Calculated properties

- MnP-type PdSi (space group Pnma), Cd atom occupying a Pd lattice site (CdPd), substitution level 1/16: r²SCAN density of states within about 0.4 eV of the Fermi energy 0.295 states/eV per atom
- MoW6 (space group Fmmm): GGA-PBEsol density of states within about 0.4 eV of the Fermi energy 0.528 states/eV per atom, arithmetic mean of the Voigt and Reuss shear moduli 158.2 GPa, Hill-averaged Young's modulus 407.0 GPa, Poisson's ratio (Voigt–Reuss–Hill average) 0.286
- Zr5BN4 (space group I4/m), Ta atom occupying a Zr lattice site (TaZr) (next to 1 B and 5 N), substitution level 1/15: GAM density of states within about 0.4 eV of the Fermi energy 0.298 states/eV per atom
- Pt4Y2Ge3Si (space group P-4m2), neutral interstitial Ar atom (Ar_i), 30-atom supercell: HSE12s density of states within about 0.4 eV of the Fermi energy 0.278 states/eV per atom